Computed values

2-atom W cluster on β-Si3N4(10-10) with 4.5 NH2 and 4.5 NH per nm², unreacted with the surface by r2SCAN+rVV10 (remark: this method missed its lab check; may include a change of the surface itself) -> energy of the heaped or upright form less the flat-lying form -0.24 eV
bismuth cluster (n = 5) on a monolayer MoS2 support, unreacted with the surface by PBEsol (remark: the same calculation in r2SCAN+rVV10 missed its lab check) -> energy of the heaped or upright form less the flat-lying form -1.11 eV